Calculated properties

DFT (PBEsol) gives MnP-type WP [Pnma] a DOS near EF (about ±0.2 eV) of 0.398 states/eV per atom.
DFT (LDA) gives In2PSb [P3m1] (under biaxial strain of +0.5% in the (0001) plane) an average volume per atom of 29.3 Å³ per atom.
PBE+D3(BJ) gives a two-dimensional crystal of Sb2Te3 (remark: without LO-TO splitting) a maximum zone-center phonon frequency (no LO-TO splitting) of 181 1/cm.
PET-OMAD-S (machine-learned potential) predicts that V2SiGe [Pmmm] has an arithmetic mean of the Voigt and Reuss shear moduli of 72.57 GPa and a VRH Young's modulus of 190.6 GPa.